At the HSE06 level, Ca1 Mg2 P2 (P-3m1, trigonal) shows a calculated energy band gap of 2.09 eV.